{"compound": "Ti3Rh2Pd", "space_group": "P4/mmm", "method": "MACE-MPA-0 (machine-learned potential)", "volume [Å3/atom]": 15.2}